half-Heusler HfIrSb (space group F-43m), Y_Hf, sublattice concentration 1/16
functional: r2SCAN+D3(BJ)
ΔE_sub: 0.27 eV

CoCu2Al3 (space group P3m1)
functional: r2SCAN meta-GGA
average volume per atom: 13.0 Å³/atom

Co3NiO8 (space group R-3m)
functional: rVV10
formation enthalpy: -0.99 eV atom⁻¹

Ta4Ni3 (space group Cmmm), V_Ta^0 (14-fold site), 28-atom simulation cell
functional: HISS
density of states within about 0.4 eV of the Fermi energy: 0.616 states/eV per atom

TiNb2WAl12 (space group Cmm2), neutral Nb vacancy (site 1 of 2), 48-atom cell, from the pure elements
functional: r2SCAN-L
remark: doubtful: it includes the strain energy of another functional's geometry
formation energy E_f: 2.60 eV

delafossite CuAlO2 (space group R-3m), In_Al, sublattice concentration 1/13
functional: DD-RSH-CAM
calculated largest eigenvalue gap in the neighborhood of the Fermi level: 4.229 eV
calculated E_gap (HOMO-LUMO): 4.229 eV

Hf2CuGa (space group Fm-3m)
functional: r2SCAN-L
density of states within about 0.4 eV of the Fermi energy: 0.499 states/eV per atom

(11-20)-oriented Sc2InSe surface (space group R-3m), 3.6 Å thick layer
functional: HSE06 hybrid DFT
remark: doubtful: it includes the strain energy of another functional's geometry
surface energy γ: 1.05 J/m²

Ta4Nb2VC7 (space group R3m), Si substituting for C (site 6 of 7), 4.76% Si
functional: r2SCAN meta-GGA
unit-cell parameter a: 3.164 Å
unit cell dimension c: 53.92 Å
average distance from the dopant site to its 6 nearest neighbors: 2.441 Å
ΔV_atom/V_atom: 2.518 %

CaAuSb (space group P63mc)
functional: AM05
formation enthalpy: -0.80 eV atom⁻¹

TlHgInBrCl5 (space group P1)
functional: DFT-LDA
remark: doubtful: it relaxed to a cell whose proportions differ from the given one's by over 8%
formation enthalpy: -1.18 eV atom⁻¹

Cr2FeGaN (space group P4/mmm)
functional: HSE12s
largest atomic spin magnetic moment: 3.209 Bohr magnetons